Computed values

Zn3Hg3CdTe7 (No. 160), (0001) plane strained biaxially by -2.4%; SG4; mean atomic volume: 30.6 Å3/atom
V2CdS6 (No. 12), fixed MnV2S6 cell; optB88-vdW (remark: doubtful); density of states N(E) averaged over approximately EF ± 0.2 eV: 0.436 states/eV per atom
Tl3ZnAsSe4 (No. 1), (001) plane strained biaxially by +1%; HSEsol; computed lowest direct band-gap energy E_dir: 0.681 eV
BiCr2IrO8 (No. 65); HSE06 (remark: doubtful); maximum atom-resolved spin moment: 2.797 μB